Computed values

formula; method; shortest interfacial Ta–N bond, adsorbate Ta to surface N [Å]; nearest-neighbour distance from adsorbate Ta to surface Ta [Å]; shortest interfacial C–Ta bond, adsorbate C to surface Ta [Å]; shortest interfacial H–Ta bond, adsorbate H to surface Ta [Å]; intramolecular Ta–C bond length of the adsorbed species [Å]; longest carbon-hydrogen bond length in the adsorbate [Å]
Ta(CH₃)Cl(ads) on nitrogen-terminated ε-TaN(101̄1); rev-vdW-DF2; 1.99; 2.80; 2.35; 2.17; 2.30; 1.13